Simulation summary

We ran r²SCAN with spin-orbit coupling on InAl4As5 [P21] and found that its ΔE$_{valley}$ (VBM, r2SCAN) is 0.000 meV.